Calculated properties

MEAM (force field) run on Mn₃Fe₃Co₂Ni₂ (P4mm), (001) biaxial strain, ε = -2.25% finished: volume = 11.4 Å³/atom
r2SCAN+D3(BJ) run on C₁₆H₈N₂ (P1̄), at a pressure of 2 GPa finished: mean electron effective mass = 1.67 m_e
HSE12 run on Ru₇Al (I4/mmm) finished: volume = 13.4 Å³/atom
DFT (r2SCAN) run on MnPd₈ (I4/mmm), (110) biaxial strain, ε = -1% finished: net magnetic moment = 0.76 μB/atom
DFT (r2SCAN) run on Ti₂RuNi₂Pt₅ (P4/mmm) finished: density = 15.08 g/cm³, mean distance to the nearest neighbour = 2.675 Å, lattice constant a = 2.759 Å, lattice constant c = 18.66 Å, mean distance from the Pt site to its first shell of neighbours = 2.803 Å
HSE12s run on WAl4 (I4/m) finished: volume = 15.1 Å³/atom
RPA@PBEsol run on WMnFeAl (F4̄3m) (remark: doubtful: it includes the strain energy of another functional's geometry) finished: formation energy = -0.20 eV/atom
RPA@r2SCAN run on NaNbTe₂ (P6̄m2) finished: formation energy = -0.78 eV/atom